compound; symmetry; theory; result
Y12ScC7; R-3; r2SCAN; "elastic shear modulus 49.8 GPa; Young's modulus of elasticity 122 GPa; Poisson's ratio ν 0.23; calculated density 4.58 g/cm3; hydrostatic bulk modulus 74.0 GPa; universal anisotropy index (5G_V/GR + KV/KR − 6) 0.07"
monoclinic yttrium scandium telluride YScTe3; P21/m; r²SCAN+rVV10; "avg. Bader charge (Y) 1.82 e; avg. Bader charge (Sc) 1.70 e; avg. Bader charge (Te) -1.17 e"
Ba6IrO2; C2/c; r²SCAN+rVV10; DOS at the Fermi level 0.46 per eV per atom
La3Mg2Sb3O14; R-3m; r2SCAN; "valence-band hole effective mass within the ab plane 3.8 mₑ; hole effective mass along the c axis 3.4 mₑ"